formula; symmetry; system; method; mean density of states in a window of roughly ±0.4 eV centred on EF [states/eV per atom]
orthorhombic LaPt4Zn intermetallic; #65; substitutional Al impurity at the Zn site, 1 out of 6; DFT (PBEsol); 0.411